Computed values

[PBEsol] HfTa2NbC4 in P4/mmm: ΔEf = -0.8 eV per atom
[GAM] NaLi2Nb3O6 in Cm: ΔEf = -1.9 eV per atom
[r2SCAN+rVV10] Ti4Se5Te3 in P3m1: mean atomic volume = 24 Å³ per atom
[PET-OMat-S (machine-learned potential)] KLi2P in R-3m: Hill shear modulus = 14.29 GPa, VRH Young's modulus = 35.13 GPa, C11 = 77.60 GPa, C12 = 12.74 GPa, C13 = 0.32 GPa, C33 = 33.18 GPa
[PBEsol] LaAg2Al2 in I4/mmm, at 1.5 GPa: softest optical mode frequency at q = 0 (negative if unstable) = 61.15 cm-1
[PBE0+SOC] Li2GaAlSe4 in I-42m: theoretical lowest direct bandgap = 3.270 eV
[r2SCAN] Cr3WSb8 in P422: softest optical mode frequency at q = 0 (negative if unstable) = 48.39 cm-1
[HSE12s] ZrIrLiAl in F-43m: average DOS within approximately ±0.2 eV of the Fermi level = 0.858 states/eV per atom, average Fermi velocity = 2.784 10⁵ m/s, Hill shear modulus = 68.88 GPa, VRH Young's modulus = 179.4 GPa, C11 = 220.8 GPa, C12 = 116.1 GPa
[PBEsol] MgPbHg2S4 in I-42m: mean atomic volume = 27 Å³ per atom
[PBEsol] TaVN in P31m: theoretical energy band gap = 0.0 eV
[r2SCAN+rVV10] Sc3HfZr2Ni6 in C2/m, -1% biaxial strain in the (001) plane: mean atomic volume = 16 Å³ per atom
[PBEsol] SrFeIrSe6 in P312: net spin moment = 0.1 Bohr magnetons per atom
[PBEsol+D3] Rb4AuHCl2 in P2/m: electron band mass = 0.46 m₀
[B3PW91] MgSnP2O8 in C2/m: theoretical energy band gap = 5.2 eV
[PBEsol] CoPt2Ni in P2/m: Poisson's ratio (Hill) = 0.301, longitudinal acoustic velocity (polycrystalline average) = 5.030 km/s, vt (polycrystal) = 2.682 km/s, Debye temperature from elastic constants = 378.8 K
[r2SCAN] HfAuCuIn in F-43m: average DOS within approximately ±0.2 eV of the Fermi level = 0.312 states/eV per atom, average Fermi velocity = 7.636 10⁵ m/s, isotropically averaged Drude plasma energy = 5.434 eV, ρ0λ averaged over transport directions = 13.84 10⁻¹⁶ Ω m²